crystal  space group  case  method  density of states within about 0.4 eV of the Fermi level [states/eV per atom]  energy relative to the unstrained cell [meV/atom]  mean in-plane stress, positive in tension [GPa]
Ni2Si  Pnma  -2.25% biaxial strain in the (100) plane, other dimensions held  DFT-r2SCAN  0.363  19.23  -13.82